compound	symmetry	theory	static ε_r
monoclinic BiRbO2	C2/c	DFT-r2SCAN	11.6